Formula, Space group, Theory, Remark, Energy of mixing from SnSe and SnS in the Fm-3m structure [meV/atom]
ordered SnSe₀.₅S₀.₅, P4/mmm, SevenNet-0 (machine-learned potential), doubtful: the cell and its end members may not have kept one structure, 11.95